Calculated properties

rev-vdW-DF2 predicts that a sheet of W2SSe3 [C2/m] (2 layers) has a hole mass (harmonic mean over directions) of 1.157 m_e.
rev-vdW-DF2 predicts that SnBiSbTe4 [R3m] (remark: doubtful: the gap is so narrow that the bands may be inverted) has a hole mass (harmonic mean over directions) of 0.076 m_e.
DFT (r2SCAN) gives Ag4Zn2Si2S5O3 [P1] a hole mass (harmonic mean over directions) of 1.274 m_e and an energy of mixing from Ag2ZnSiO4 and Ag2ZnSiS4 in the Pc structure of 9.356 meV/atom.
optB88-vdW gives HfSSe [P21/m] a hole mass (harmonic mean over directions) of 0.295 m_e.
DFT (PBE) predicts that La3YAl4O12 [Im-3m] (remark: doubtful) has a hole mass (harmonic mean over directions) of 0.877 m_e.
r2SCAN+D3(BJ) predicts that a sheet of ordered SnSe1.25S0.75 [Cm] (1 monolayer) has a hole mass (harmonic mean over directions) of 0.426 m_e.
PBE+D3 gives a sheet of InGaSeTe [R3m] (1 layer) a hole mass (harmonic mean over directions) of 0.202 m_e.
r2SCAN+D3(BJ) predicts that Ge5SiAsP5 [Cm] has a hole mass (harmonic mean over directions) of 0.377 m_e.
DFT-LDA gives ordered Cd0.25Zn0.75O [Amm2] a hole mass (harmonic mean over directions) of 0.291 m_e.
DFT (PBE) predicts that InAlS3 [R3c] has a hole mass (harmonic mean over directions) of 0.673 m_e.
DFT (PBEsol) predicts that Mg2CdZnS3O [Pm] has a hole mass (harmonic mean over directions) of 0.626 m_e, a shear modulus (Hill average) of 21.26 GPa, a Young's modulus (Hill average) of 58.13 GPa, a highest zone-centre vibration of the computed cell of 545.3 cm⁻¹, an energy of mixing from Mg2CdZnO4 and Mg2CdZnS4 in the Pm structure of 20.71 meV/atom and a Poisson's ratio (Hill average) of 0.367.
DFT (r2SCAN) predicts that Mg2Zn2Si4P5N3 [P1] has a hole mass (harmonic mean over directions) of 0.784 m_e.
DFT (PBE) gives ordered AlP0.125As0.875 [Cm] a hole mass (harmonic mean over directions) of 0.244 m_e.
PBE+D3(BJ) gives La4S5O [Cm] a hole mass (harmonic mean over directions) of 0.675 m_e.
PBE+D3(BJ) gives a sheet of Sb2OTe2 [C2/m] (2L) a hole mass (harmonic mean over directions) of 0.438 m_e.
RPBE predicts that CaMgWMoO8 [I-4] (remark: doubtful) has a hole mass (harmonic mean over directions) of 2.106 m_e.
DFT-LDA predicts that ordered In0.4Al0.6As [R3m] has a hole mass (harmonic mean over directions) of 0.118 m_e.
DFT (PBEsol) predicts that ordered CuBr0.25Cl0.75 [P-43m] has a hole mass (harmonic mean over directions) of 0.607 m_e, a shear modulus (Hill average) of 11.16 GPa, a Young's modulus (Hill average) of 31.54 GPa, a highest zone-centre vibration of the computed cell of 247.6 cm⁻¹, an energy of mixing from CuCl and CuBr in the F-43m structure of 2.385 meV/atom and a Poisson's ratio (Hill average) of 0.413.
DFT (r2SCAN) gives RbAuCl3 [C2/m] a hole mass (harmonic mean over directions) of 0.591 m_e.
DFT (PBEsol) gives Ca4As2Se [P-6m2] a hole mass (harmonic mean over directions) of 0.417 m_e, a shear modulus (Hill average) of 9.72 GPa, a Young's modulus (Hill average) of 26.96 GPa, an elastic constant C11 of 60.36 GPa, an elastic constant C12 of 48.19 GPa and an elastic constant C13 of 21.93 GPa.
PBEsol+D3(BJ) gives ordered CdTe0.25Se0.5S0.25 [P-42m] a hole mass (harmonic mean over directions) of 0.161 m_e, a shear modulus (Hill average) of 14.45 GPa, a Young's modulus (Hill average) of 39.92 GPa, a highest zone-centre vibration of the computed cell of 265.2 cm⁻¹, an energy of mixing from Cd4Se3S and Cd4Te3S in the P-43m structure of 7.335 meV/atom and a Poisson's ratio (Hill average) of 0.382.
DFT (r2SCAN) gives ScSbSe2Te [R3m] a hole mass (harmonic mean over directions) of 0.492 m_e.
DFT (r2SCAN) predicts that ordered FeTe0.5S1.5 [Pm] has a hole mass (harmonic mean over directions) of 0.659 m_e.
r2SCAN+rVV10 gives a sheet of GeCrTe3 [R-3] (2L) a hole mass (harmonic mean over directions) of 0.237 m_e and a largest spin moment on one atom of 3.315 μB.